Computed values

With r²SCAN+SOC, we obtain for KLaSSe [R3m] a mean electron mass of 0.68 electron masses.

Calculations on a strontium dopant on a hafnium site (SrHf) in Hf₂Ge [I4/mcm] (sublattice concentration 1/16) with r²SCAN+SOC yield a density of states within about 0.4 eV of the Fermi level of 0.541 states/eV per atom.